Calculated properties

With r2SCAN+U, we obtain for the (101̄4) surface of molybdenum(III) fluoride (R3̄c) (F-terminated, with MoF beneath, from the bulk band edges) an electron affinity (EA) of 3.15 eV.